Crystal, Space group, Case, Functional, Remark, Result
3C-SiC, F-43m, -3.6% biaxial strain in the (001) plane, MEAM (force field), -, E(ε) − E(0) 38.52 meV/atom; mean biaxial stress (tension positive) -17.20 GPa
antiperovskite Sr3NSb, Pm-3m, +1.6% biaxial strain in the (111) plane, PET-OMAD-S+D3(BJ) (machine-learned potential), -, E(ε) − E(0) 4.999 meV/atom; mean biaxial stress (tension positive) 1.839 GPa
C1 N1 Na1 O1, "R3m, No. 160", +2.4% biaxial (0001) strain at constant perpendicular cell length, MACE-MPA-0 (machine-learned potential), -, E(ε) − E(0) 2.311 meV/atom; mean biaxial stress (tension positive) 0.976 GPa
2H-SnS2, P-3m1, +0.5% biaxial strain in the (0001) plane, LDA, -, E(ε) − E(0) 0.471 meV/atom; mean biaxial stress (tension positive) 0.745 GPa
As1 Li3, "P63/mmc, No. 194", under uniaxial strain of +2% in the [0001] direction, RPBE, -, E(ε) − E(0) 1.720 meV/atom; stress along the uniaxial loading direction (positive for tension) 1.480 GPa
zinc-blende ZnTe, -, (001) plane strained biaxially by +3%, r2SCAN, -, E(ε) − E(0) 10.23 meV/atom; mean biaxial stress (tension positive) 1.878 GPa
macedonite (PbTiO3), -, -3% biaxial (001) strain at constant perpendicular cell length, PBE, doubtful: it relaxed to a cell whose proportions differ from the given one's by over 8%, E(ε) − E(0) 24.11 meV/atom; mean biaxial stress (tension positive) -9.293 GPa
rutile SnO2, "P42/mnm, No. 136", (001) plane strained biaxially by -0.5%, rigid-ion Morse (force field), -, E(ε) − E(0) 0.750 meV/atom; mean biaxial stress (tension positive) -2.045 GPa
In1 Na1 O2, "R-3m, No. 166", +3.6% biaxial (0001) strain at constant perpendicular cell length, LDA, -, E(ε) − E(0) 28.88 meV/atom; mean biaxial stress (tension positive) 9.887 GPa
α-Ti, "P63/mmc, No. 194", (0001) plane strained biaxially by +1.6%, MEAM (force field), -, E(ε) − E(0) 5.056 meV/atom; mean biaxial stress (tension positive) 2.782 GPa
C2 Si1 Ti1, "P3m1, No. 156", under uniaxial strain of +0.75% in the [11-20] direction, LDA, -, E(ε) − E(0) 0.491 meV/atom; stress along the uniaxial loading direction (positive for tension) 1.842 GPa
MgO, Fm-3m, +1.5% shear strain between [001] and [110], SevenNet-l3i5 (machine-learned potential), -, E(ε) − E(0) 0.782 meV/atom; shear stress component 1.737 GPa
Mg2Si, Fm-3m, +2.4% uniaxial strain along [111], rSCAN, -, E(ε) − E(0) 4.246 meV/atom; stress along the uniaxial loading direction (positive for tension) 2.638 GPa
N2 Si1 Zn1, "R-3m, No. 166", +2% biaxial (11-20) strain at constant perpendicular cell length, PET-OMat-S (machine-learned potential), -, E(ε) − E(0) 10.83 meV/atom; mean biaxial stress (tension positive) 9.473 GPa
zinc-blende CdTe, F-43m, "+2.4% uniaxial strain along [110], other dimensions held", Stillinger-Weber (force field), -, E(ε) − E(0) 3.004 meV/atom; stress along the uniaxial loading direction (positive for tension) 1.150 GPa
rock-salt BaTe, "Fm-3m, No. 225", (001) plane strained biaxially by -1%, MACE-MPA-0 (machine-learned potential), -, E(ε) − E(0) 2.291 meV/atom; mean biaxial stress (tension positive) -0.847 GPa
c-BN, -, under uniaxial strain of -1.5% in the [110] direction, GFN1-xTB (tight binding), -, E(ε) − E(0) 3.648 meV/atom; stress along the uniaxial loading direction (positive for tension) -13.38 GPa
rock-salt PbSe, Fm-3m, +1.5% uniaxial strain along [001], PBEsol, -, E(ε) − E(0) 2.485 meV/atom; stress along the uniaxial loading direction (positive for tension) 1.869 GPa
O3-NaRhO2, -, +3% biaxial (0001) strain at constant perpendicular cell length, PBE, -, E(ε) − E(0) 19.55 meV/atom; mean biaxial stress (tension positive) 9.181 GPa
Mg1 O3 Zn2, "P3m1, No. 156", "+1.5% [0001] uniaxial strain, lateral dimensions fixed", PBE+D3, -, E(ε) − E(0) 2.001 meV/atom; stress along the uniaxial loading direction (positive for tension) 2.922 GPa
rock-salt LiF, -, (111) plane strained biaxially by -0.5%, PBEsol, -, E(ε) − E(0) 0.451 meV/atom; mean biaxial stress (tension positive) -0.899 GPa
fluorite CaF2, -, (001) plane strained biaxially by +1.5%, PET-OMat-S (machine-learned potential), -, E(ε) − E(0) 3.362 meV/atom; mean biaxial stress (tension positive) 2.498 GPa
Mg1 O2 Zn1, "P4/mmm, No. 123", +3% [001]/[100] shear strain, rigid-ion Morse (force field), -, E(ε) − E(0) 2.973 meV/atom; shear stress component 3.419 GPa
cubic perovskite KMgF3, -, (001) plane strained biaxially by +2.4%, r2SCAN+rVV10, -, E(ε) − E(0) 6.444 meV/atom; mean biaxial stress (tension positive) 3.840 GPa
Ge1 Si3, "P-4m2, No. 115", (001) plane strained biaxially by -2.4%, r2SCAN, -, E(ε) − E(0) 13.68 meV/atom; mean biaxial stress (tension positive) -4.538 GPa
C2 Pt1 Rb2, "P-3m1, No. 164", (0001) plane strained biaxially by -1.5%, PET-OMat-S (machine-learned potential), -, E(ε) − E(0) 2.196 meV/atom; mean biaxial stress (tension positive) -0.890 GPa